{"compound": "V_Ge near the SiO2/Si0.5Ge0.5(001) interface with Si0.5Ge0.5 coherently strained to Si", "system": "2.0 Å into Si0.5Ge0.5 from interface no. 2, site having 1 Ge and 3 Si atoms as bonding partners", "method": "TASK", "remark": "one site in one model; one charge is only metastable; the defect moves or rebonds away from this site; a nearby site is lower; a lower state of another sort isn't counted; includes a wider rearrangement of the stack; its rebonding leaves an atom further out short of a bond; not converged with the cell's size; the same calculation in HSE06 missed its lab check", "-2/-3 CTL relative to the Si0.5Ge0.5 VBM [eV]": 0.80}